First-principles data

With RPBE, we obtain for a single Mo adatom on Mg-substituted Co(0001) (Mg in 1/4 of the top layer) (remark: the same calculation in r2SCAN+rVV10 missed its lab check on metal adatoms; the added element's arrangement is assumed; one such structure, met by chance) an adsorption energy from the isolated gas-phase atom, surface-incorporated or rearranged configuration of -4.975 eV.